Computed values

We ran r²SCAN on interstitial P in MgAl2O4 spinel in Fd-3m (remark: this charge state isn't settled) and found that its distance from the P atom to its nearest neighbour, O (charge +3) is 1.58 Å, its distance from the P atom to its nearest neighbour, O (charge 0) is 1.62 Å and its distance from the P atom to its nearest neighbour, O (charge -1) is 1.68 Å.